DFT results

crystalline MoZrC₂/HfO₂ stack, with 7 interfacial O atoms per nm² by DFT-r2SCAN (remark: a learned potential made the glass; this method failed its lab check) -> effective work function of the metal on the dielectric 4.207 eV
PtSTe/W₀.₂₅Mo₀.₇₅S₂ vdW heterojunction by r2SCAN+rVV10 with HSE06 band edges (remark: this method failed a lab check: barrier for holes) -> Ev(bottom layer) - Ev(top layer) -1.092 eV